DFT results

Compound; Space group; Method; Result
fluorite-type LuH2; Fm-3m; DFT-r2SCAN; bulk modulus 100 GPa
Pu2C3-type Y2C3; -; DFT-r2SCAN; volume 14 Å³/atom
Zn2Cd2SeTe3; C2; optB86b-vdW; calculated band gap 0.8 eV
Ta5C2N3; R-3m; DFT-PBE; "density 14.67 g/cm³; mean distance to the nearest neighbour 2.206 Å; lattice constant a 3.151 Å; lattice constant c 38.35 Å; mean distance from the Ta site to its 6 nearest neighbours 2.224 Å"